Calculated properties

RPBE gives a single Pd adatom on Co(0001) a distance to the nearest Co atom (at its lowest site) of 2.49 Å, a height above the clean surface's outermost atom (at its lowest site) of 2.00 Å, a Bader charge (at its lowest site) of -0.24 e, a magnitude of its Hirshfeld spin moment (at its lowest site) of 0.32 μB and an energy in the hcp hollow less that in the fcc hollow of -0.085 eV.